formula	symmetry	system	functional	result
Ni$_3$P$_4$PdTi$_3$	Pm	-	DFT-PBEsol	density of states within about 0.4 eV of the Fermi energy 0.460 states/eV per atom
Ge$_2$O$_5$Sr	P$\bar{1}$	neutral hydrogen in an interstitial position, vs. pure elements, 48 atoms/cell	DFT-r2SCAN	E$_{form}$ 1.8 eV